{"compound": "polar orthorhombic (Pca21) ZrO2 with Ce on 6.25% of the cation sites", "system": "(111)-oriented film at 0% epitaxial strain, biaxial, one Zr30Ce2O64 special quasirandom structure, uniform switching through the t-phase", "method": "HSE06 on r2SCAN+rVV10 geometries", "calculated band gap (at the transition state) [eV]": 4.16}
{"compound": "gaseous toluene", "system": "C atom (bonded to 3 C), isolated molecule", "method": "r2SCAN+rVV10", "min. C-C bond distance [angstrom]": 1.39, "max. C-C bond distance [angstrom]": 1.50}
{"compound": "amorphous In-Ga-Zn oxide (In:Ga:Zn = 2:2:1)", "system": "O atom (bonded to 2 Ga and 1 Zn at 1.85 to 1.94 Å), defect-free, quenched sample 8", "method": "r2SCAN", "remark": "such values missed their lab check; a learned potential made the glass", "¹⁷O quadrupole coupling C_Q (eQV_zz/h) [MHz]": 6.19, "asymmetry parameter η of the electric field gradient tensor": 0.51}
{"compound": "low-density a-InGaZnO4 model with ρ = 5.24 g·cm⁻³", "system": "O atom (bonded to 2 In and 1 Ga at 1.97 to 2.08 Å), quenched sample no. 6, free of defects", "method": "r2SCAN", "remark": "such values missed their lab check; a learned potential made the glass", "¹⁷O quadrupole coupling C_Q (eQV_zz/h) [MHz]": 4.80, "asymmetry parameter η of the electric field gradient tensor": 0.23}
{"compound": "amorphous SiO2 with 4.1 OH per nm²", "system": "reaction O-H* + ZnEt2 → O-ZnEt* + C2H6 (ZnEt2 = diethylzinc) at a full inhibitor layer of (dimethylamino)trimethylsilane (bound by SiMe3(NMe2) + H* → SiC3H9* + C2H7N; 2.8 per nm²), less one molecule per cell,, 1.45 nm² cell", "method": "r2SCAN+rVV10", "remark": "not checked against measurements; one patch of a glass that a learned potential made; the slab has a lower form", "transition-state energy referenced to the reactants at infinite separation [eV]": 0.16, "transition-state energy relative to the adsorbed state [eV]": 0.94, "ΔE_r for forming the adsorbed products from the non-interacting reactants [eV]": -1.70, "ΔE_rxn (separated reactants → separated products) [eV]": -1.35}
{"compound": "Ir(EtCp)(CO)2/purge/(CH3)2NNH2/purge cycle for thermal ALD of Ir on Ir(111)", "system": "doses: 10 Pa for 2 s then 100 Pa for 10 s, with 5 s purges", "method": "a mean-field microkinetic model on RPBE//rev-vdW-DF2 (worse than guessing on published processes)", "remark": "this model missed its lab check; the precursor already loosens a ligand as it lands; the model has no sink for the precursor's carbon, so any that stays limits growth; unlimited, CVD-like growth from an endless supply of gas, with solid C favoured", "net Ir atom uptake per ALD cycle at 400 °C [atoms/nm²]": 6.1}
{"compound": "SeEt2 adsorbed on bare Cu(111)", "system": "non-dissociative adsorption, θ = 1.14 nm⁻²", "method": "rev-vdW-DF2", "length of the shortest adsorbate-to-surface Se-Cu bond [angstrom]": 2.48}
{"compound": "an isolated pair of neutral Li and Te atoms", "system": "lowest electronic state found, relative to the separate atoms", "method": "scalar-relativistic MP2", "remark": "not checked against measurements", "interaction energy ΔE_int at 1.4 Å [eV]": 7.520, "interaction energy ΔE_int at 1.5 Å [eV]": 4.697, "interaction energy ΔE_int at 1.6 Å [eV]": 2.635, "interaction energy ΔE_int at 1.8 Å [eV]": 0.085, "interaction energy ΔE_int at 2 Å [eV]": -1.491}
{"compound": "GaN(0001) with three OH and one H2O per four surface Ga atoms", "system": "reaction O-H* + SiMe3(NMe2) → O-SiMe3* + HNMe2 (SiMe3(NMe2) = (dimethylamino)trimethylsilane), 1.05 nm² surface unit cell", "method": "HSE06-D3(BJ)//r2SCAN+rVV10", "remark": "not checked against measurements; the polar slab has an unscreened field; the slab has a lower form", "ΔE_r for forming the adsorbed products from the non-interacting reactants [eV]": -0.97, "ΔE_rxn (separated reactants → separated products) [eV]": -0.66, "byproduct desorption energy, E_des [eV]": 0.31}
{"compound": "amorphous Al2O3 film with TiN(001) top and bottom electrodes and 5.2 × 10¹⁴ cm⁻² of extra oxygen", "system": "O atom (bonded to 3 Al at 1.75 to 1.97 Å; 5.5 Å into the amorphous Al2O3 from the electrode's outer plane) in a stack", "method": "r2SCAN ΔSCF", "remark": "atoms' shifts narrowly missed their lab check; one small model of the interface; the stack has a lower, rebuilt form; the shift's zero is unsure by a few tenths of an eV", "O 1s XPS chemical shift referenced to the average binding energy of amorphous Al2O3 sites 3 to 5.5 Å from the metal [eV]": 0.80}
{"compound": "SiO2/Si(111)", "system": "Si atom (bonded to 4 Si at 2.34 to 2.37 Å; 1.5 Å into the Si from the interface) in a stack", "method": "HSE06 ΔSCF", "remark": "atoms' shifts narrowly missed their lab check; one small model of the interface; the frozen core made Si's shifts 12% too large in test molecules", "ΔE_B(Si 2p) referenced to the average line position inside the silicon [eV]": -0.21}
{"compound": "IrSi deposition on the Si-terminated (011) face of IrSi (indexed with b < a < c) by thermal ALD with successive exposures to IrH(PF3)4 and Si3H8", "system": "doses: 10 Pa for 2 s then 100 Pa for 10 s, with 5 s purges", "method": "a mean-field microkinetic model on RPBE//rev-vdW-DF2 (worse than guessing on published processes)", "remark": "this model missed its lab check; growth from the precursor alone may be false; saturation is unsure, as dense layers rebuild the surface; no growth of IrSi; that may be false, as this functional puts deposition too far uphill; not yet steady", "net Ir atom uptake per ALD cycle at 300 °C [atoms/nm²]": 0.00, "net Si atom uptake per ALD cycle at 300 °C [atoms/nm²]": 0.021}
{"compound": "H/Si(001)-(2×1), H-covered everywhere but the reaction site", "system": "reaction Cl* + H* → HCl(g) (recombinative desorption; both atoms leave one Si atom) with both atoms from the first of two neighbouring top atoms that aren't dimerised (SiH-Cl and SiH-H), surface cell area 2.36 nm²", "method": "r2SCAN+rVV10", "remark": "not checked against measurements", "reaction energy to the separated products [eV]": 2.48, "surface reaction energy excluding product desorption [eV]": 2.18, "E_des (product) [eV]": 0.30}
{"compound": "amorphous Al2O3 with 7.2 OH per nm²", "system": "reaction O-H* + Ru(EtCp)2 → O-Ru(EtCp)* + EtCpH (Ru(EtCp)2 = bis(ethylcyclopentadienyl)ruthenium) at a full inhibitor layer of acetylacetone (enol) (bound by Hacac + OH* → C5H7O2* + H2O; 3.6 per nm²), 1.11 nm² cell", "method": "optB88-vdW//r2SCAN+rVV10", "remark": "not checked against measurements; crowded by its periodic images; from a constrained structure, not a true saddle; one patch of a glass that a learned potential made; the slab has a lower form", "transition-state energy relative to the adsorbed state [eV]": 4.51}
{"compound": "(011) twin interface in monoclinic ZrO2", "method": "PBEsol", "remark": "from thin grains and few k-points, so it can be tenths of an eV off; the two grains' band edges are offset, which narrows the gap; may depend on the cell's size", "E_HOMO − E_VBM,bulk [eV]": 0.05, "lowest unoccupied level with respect to the bulk conduction band bottom [eV]": 0.24}
{"compound": "arsenic triselenide", "space_group": "C2/m, no. 12", "system": "Ta in an interstitial position (Ta_{i})", "method": "r2SCAN+rVV10 with HSE06 band edges", "remark": "a lower state may be missing; the guest may have taken a host atom's site; spin-orbit coupling matters here, and is left out; less sure for a partly filled d or f shell; this method missed its lab check", "(3+/-) defect level above the top of the valence band [eV]": 0.68, "(3+/-) defect level below the bottom of the conduction band [eV]": 0.38}